First-principles data

Within r2SCAN molecular dynamics, a recoil event initiated on the oxygen sublattice of disilicon dinitride oxide (Si2N2O) (sinoite structure, axes c < b < a, bonded to 2 Si, 200-atom cell at 0 K, kicked about 3° off the line of one of its bonds, towards that neighbour, 3° from pointing at a bonded neighbour, 84° from the c axis, on a line that passes 0.1 Å from the Si atom 1.6 Å ahead, one trajectory after a recoil of 51.4 eV) (remark: the pseudopotentials are a few % off in the closest collision) is found to have a closest O-Si approach in the cell of 0.95 Å and a closest Si-Si approach in the cell of 1.81 Å.
Within PBEsol on HSE06 geometries, an Al_Ga-Ca_Ga pair in β-gallia (space group C2/m, No. 12) (charge 0, spin 1/2, on the Ga site with 6 O at a mean 2.00 Å and the Ga site with 6 O at a mean 2.00 Å, about C1 symmetry, nucleus: O with 1 Ga at 1.92 Å, 1 Al at 1.96 Å and 1 Ca at 2.32 Å, with the most spin) is found to have an isotropic ¹⁷O hyperfine coupling a of -21.7 MHz, an axial ¹⁷O hyperfine coupling b (A∥ = a + 2b) of -75.3 MHz, a quadrupole coupling eQVzz/h of ¹⁷O of -6.95 MHz and a net spin on the atom (in its Voronoi cell) of 0.511 electrons.
The reaction Zr(acnac)3* + F* → Zr vacancy + ZrF(acnac)3(g) (acnac = 4-iminopent-2-en-2-olate) at a top Zr atom (originally bonded to 6 F; already out on the surface, 6.4 Å from its lattice site) on ZrO2(-111) (monoclinic, fluorinated surface, 18.0 F/nm²) (in a rebuilt form of the surface, 1.33 nm² cell) was studied in RPBE//r2SCAN+rVV10 (remark: not checked against measurements; crowded by its periodic images; includes a rearrangement of the surface; the last uptake includes an O atom's return to its site; the surface has many rebuilt forms, and lower ones may exist; the surface is metastable, as it has a lower form), where its desorption energy of the etch product equals -0.31 eV.
A Si_C-H_i pair in diamond (carbon) (net spin 0 μB at charge +1 and 1 μB at charge 0, in a metastable form at charge +1) was studied in r²SCAN (remark: the pair isn't bound at some charges; this method missed its lab check), where its transition level above valence band (+1/0) equals 1.31 eV and its transition level below conduction band (+1/0) equals 3.05 eV.
gaseous SnMe3(SiCl3) (name: trimethyl(trichlorosilyl)tin) was studied in G0W0@ωB97X-D3(BJ)//ωB97X-D3(BJ) (remark: not checked against measurements), where its binding energy of occupied level 14 (counted from the highest, with levels of like energy grouped) equals 25.1 eV and its binding energy of occupied level 15 (counted from the highest, with levels of like energy grouped) equals 26.1 eV.
Within r2SCAN+rVV10, sulfur-substituted monoclinic Hf0.5Zr0.5O2, space group P21/c, with S on 1.56% of anion sites (stress-free, one quasi-random Hf16Zr16O63S cell) (remark: not checked against measurements) is found to have an energy relative to the polar Pca21 phase of -42.3 meV per formula unit.
the first transition state in the aqueous cleavage of the Si-H bond of Si(OSiH3)2(SiH3)-H (a cluster model of silicon's native oxide) by water (helped by H3PO4) (3 further explicit waters, etchant at 1 mol/L, associative path; at this point: Si-O forms and 2 H transfers) was studied in ωB97M-V/SMD//B3LYP-D4, where its Si-H Wiberg bond order (bond to the leaving group) equals 0.84, its intrinsic atomic orbital charge on the central Si equals 1.21 e, its intrinsic atomic orbital charge on the leaving H equals -0.22 e and its Si-O Wiberg bond order (forming bond) equals 0.51.
Within LAK on r2SCAN geometries, an O atom (bonded to 2 Ga and 2 Zn; 3.43 Å from the defect) at an O vacancy with one H 3.5 Å away (charge -1; as H on metal; the missing O was bonded to 2 In and 1 Zn; the metals nearest to the vacant site are In at 1.6 Å, Zn at 1.7 Å, Zn at 1.8 Å, In at 3.6 Å and Zn at 4.0 Å) in In-Ga-Zn oxide (amorphous, 2:1:2 metal atomic ratio) (remark: such values missed their lab check; a learned potential made the glass; metals trap two of the electrons, and in HSE06 such forms are almost never as stable as charge +1) is found to have a quadrupole coupling C_Q of ¹⁷O of 1.94 MHz.
Within RPBE//r2SCAN+rVV10, the reaction F(g) → F(surface) on rearranged form of bare C54-TiSi2(001), after adsorbing 3.8 F per nm² (1.57 nm² cell) (remark: not checked against measurements; a rebuilt layer, which a real surface needn't reach) is found to have a mean reaction energy (from zero up to this coverage) of -5.18 eV.
An O atom (bonded to 4 In; 3.24 Å from the defect) at interstitial H (charge -1; as a hydroxyl; nearest metals In at 2.5 Å, Zn at 2.5 Å, In at 2.6 Å, In at 2.7 Å and In at 3.0 Å) in amorphous In-Zn oxide (In:Zn = 2:1) was studied in HSE06 on r2SCAN geometries (remark: such values missed their lab check; a learned potential made the glass; it may ionize in a larger cell; metals trap two of the electrons, and in HSE06 such forms are almost never as stable as charge +1), where its quadrupole coupling C_Q of ¹⁷O equals -1.63 MHz.
Within r²SCAN, a Ge_Y-Zr_Y pair in cubic yttrium(III) oxide (space group Ia-3, No. 206) (in its lowest form at each charge) (remark: not checked against measurements) is found to have a relaxation volume (charge -1, Fermi level at the valence band top) of 1.1 Å³ and a relaxation volume (charge -1, Fermi level at the conduction band bottom) of -3.2 Å³.
Within r²SCAN, Mn migration by the interstitial mechanism in rhombohedral LaAlO3 (space group R-3c) (path: the lowest for long-range travel along one line, charge 0) (remark: rough, as the host's stress is far from linear; a rival form or path lies close; the supercell may bias an open shell's anisotropy; not checked against measurements) is found to have a slope of the migration barrier with tensile biaxial strain in the (001) plane of -227 meV/%, a slope of the migration barrier with tensile strain under uniaxial stress along [100] (minimum over orientations) of -246 meV/% and a slope of the migration barrier with tensile strain under uniaxial stress along [100] (maximum over orientations) of 46 meV/%.